Computed values

Calculations on Au on Si's site in β-Si3N4 in P63/m (net spin 1 μB at charge -2 and 0 μB at charge -3) with HISS yield a ΔQ in the one-dimensional configuration coordinate diagram (-2/-3) of 7.17 amu^½ Å and a peak atomic displacement for the -2/-3 charge-state pair of 0.48 Å.
Calculations on F at the O position neighboring a H interstitial defect in monoclinic HfO$_2$ (3-fold Hf-coordinated O site, mean distance 2.08 Å, total magnetic moment 1 μB for q = +1 and 0 μB for q = 0, metastable configuration for q = +1) with HISS (remark: one charge is never the lowest (negative U)) yield a ΔQ in the one-dimensional configuration coordinate diagram (+1/0) of 3.79 amu^½ Å and a peak atomic displacement for the +1/0 charge-state pair of 0.85 Å.
With DD-r2SCAN, we obtain for Sn on Si's site next to interstitial H in diamond cubic Si in Fd-3m (net spin 0 μB at charge +1 and 1 μB at charge 0, in a metastable form at charge 0) (remark: one charge is never the lowest (negative U)) a ΔQ in the one-dimensional configuration coordinate diagram (+1/0) of 2.02 amu^½ Å and a peak atomic displacement for the +1/0 charge-state pair of 0.40 Å.
Calculations on Re at the Si position in 4H-CSi (at the h site of Si, total magnetic moment 1 μ_B for q = 0 and 0 μ_B for q = -1) with DD-r2SCAN yield a ΔQ in the one-dimensional configuration coordinate diagram (0/-1) of 0.83 amu^½ Å and a peak atomic displacement for the 0/-1 charge-state pair of 0.06 Å.
Calculations on a H interstitial defect neighboring an O interstitial in alpha-quartz O$_2$Si in P3$_2$21 (spin state with total moment 0 μB for defect charge +1 and 1 μB for defect charge 0, metastable form of the defect at charge 0) with HISS yield a ΔQ in the one-dimensional configuration coordinate diagram (+1/0) of 4.62 amu^½ Å and a peak atomic displacement for the +1/0 charge-state pair of 0.69 Å.